Computed values

Calculations on Pd$_3$P$_2$S$_8$ (#164) with PBE+D3(BJ) yield a cell length a of 6.790 Å, a lattice parameter c of 7.257 Å, a density of 3.654 g/cm^3, an average nearest-neighbor distance ⟨d$_{NN}$⟩ of 2.111 Å and an average spacing between neighboring layers of 7.257 Å. Measurements on it find a = 6.836, c = 7.239 Å (trigonal, single crystal).
With PBE, we obtain for α-Ta2C (P-3m1) a cell length a of 3.123 Å, a lattice parameter c of 4.964 Å, a density of 14.81 g/cm^3, an average nearest-neighbor distance ⟨d$_{NN}$⟩ of 2.198 Å and a minimum interatomic distance of 2.198 Å. In the lab, it shows a = 3.094, c = 4.918 Å and a density of 15.1 g/cm³ (298 K).
With r2SCAN, we obtain for a boron substitutional on carbon ($\mathrm{B_{C}}$) in Cs$_2$PdC$_2$ (#164) (substituted fraction x = 1/12) a cell length a of 5.704 Å, a lattice parameter c of 5.305 Å, an average distance from the dopant site to its nearest neighbor of 1.408 Å and a volumetric strain based on volume per atom of 1.438 %.
With PBEsol, we obtain for HfC (P63mc) a cell length a of 3.767 Å, a lattice parameter c of 9.241 Å, a density of 11.14 g/cm^3, an average nearest-neighbor distance ⟨d$_{NN}$⟩ of 2.171 Å and a minimum interatomic distance of 2.166 Å. Measurements on HfC (cubic, Fm-3m) find a density of 12.76 g/cm³ (theoretical (fully dense)).